DFT results

With DFT-r2SCAN, we obtain for FeRhAl$_{2}$ (I4/mmm, No. 139) an energy of formation of -0.68 eV/atom. Calculations on Cu$_{3}$ZrO$_{5}$ (P$\bar{1}$, No. 2) with r2SCAN+U yield a volume of 10.9 Å³/atom. With DFT-r2SCAN, we obtain for Be$_{2}$SiON$_{2}$ (Cmc2$_{1}$, No. 36) a shear modulus of 177 GPa and a Young's modulus of 423 GPa. Calculations on Ta$_{4}$O$_{5}$ (P4$_{2}$/nmc, No. 137) with DFT-r2SCAN yield a bulk modulus of 272 GPa. Calculations on MgVBe2 (P21/m) with DFT-r2SCAN yield a volume of 13.0 Å³/atom. With DFT-r2SCAN, we obtain for a (1 0 1)-oriented BeB$_{2}$O$_{4}$ surface (I$\bar{4}$2d, No. 122) an ionization energy of 7.61 eV. With r2SCAN+rVV10, we obtain for Rb$_{2}$MgBr$_{4}$ (I4/mmm, No. 139) a density of 3.66 g/cm³, an energy above competing phases of 8 meV/atom and a cohesive energy of 3.23 eV/atom. Calculations on o-P$_{2}$O$_{5}$ with DFT-HSE06 yield a calculated least direct gap of 7.63 eV. Calculations on K2Ta3Br9 (C2/m) with DD-r2SCANH with spin-orbit coupling yield an excess of the least direct gap over the band gap by DD-r2SCANH of 0.03 eV. Measurements on CoF2 (P42/mnm) find a density of 4.46 g/cm³ (298 K). With r2SCAN+U, we obtain for CoF$_{2}$ (Pa$\bar{3}$, No. 205) a density of 4.99 g/cm³ and an energy above competing phases of 25 meV/atom. Calculations on a (1 0 0)-oriented Ca$_{2}$TiTcO$_{6}$ surface (P2$_{1}$/c, No. 14) with DFT-r2SCAN yield a surface energy of 1.41 J/m2. With DFT-r2SCAN, we obtain for Al$_{2}$C (P$\bar{3}$, No. 147) a density of 2.83 g/cm³, an energy above competing phases of 54 meV/atom, a cohesive energy of 5.05 eV/atom and a states at Fermi level of 0.09 per eV per atom. With DFT-PBEsol, we obtain for Y$_{2}$V$_{2}$Ge$_{2}$C (I4/mmm, No. 139) a density of 6.16 g/cm³, an energy above competing phases of 35 meV/atom and a states at Fermi level of 0.69 per eV per atom. With r2SCAN+rVV10, we obtain for KNaAg$_{2}$Te$_{2}$ (C2/m, No. 12) a bulk modulus of 19 GPa. With r2SCAN+rVV10, we obtain for YAu$_{3}$S$_{3}$ (Fddd, No. 70) a density of 8.22 g/cm³, an energy above competing phases of 65 meV/atom and a cohesive energy of 4.41 eV/atom. With DFT-r2SCAN, we obtain for BaHf2O5 (Fddd) a net moment of 0.00 μB/atom. With DFT-r2SCAN, we obtain for Lu3O4 (C2/m) a calculated band gap of 1.79 eV. Calculations on ReFeNi$_{2}$ (P$\bar{1}$, No. 2) with DFT-r2SCAN yield a density of 12.55 g/cm³, an energy above competing phases of 86 meV/atom, a cohesive energy of 5.41 eV/atom and a states at Fermi level of 0.63 per eV per atom. With DFT-r2SCAN, we obtain for VOI (Pmmn, No. 59) a magnetisation μ0M in r2SCAN of 0.00 T. With r2SCAN+rVV10, we obtain for FeScSe$_{3}$ (P2$_{1}$/m, No. 11) a volume of 23.9 Å³/atom. With DFT-r2SCAN, we obtain for Mn$_{6}$Ni$_{5}$Cu$_{25}$ (P4/mmm, No. 123) a net moment of 0.00 μB/atom. Calculations on TaReC (P4/nmm, No. 129) with DFT-r2SCAN yield a calculated band gap of 0.00 eV. Calculations on the (0001) surface of MgRu2O6 (P-31m) with DFT-r2SCAN yield a surface energy of 0.63 J/m2. Calculations on rocksalt ThN (Fm$\bar{3}$m, No. 225) with DFT-r2SCAN yield a calculated band gap of 0.00 eV.